WC run on ScNiP (scandium nickel phosphide) [No. 62], (001) surface plane, t_film = 14.0 Å finished: average DOS within approximately ±0.2 eV of the Fermi level = 0.445 states/eV per atom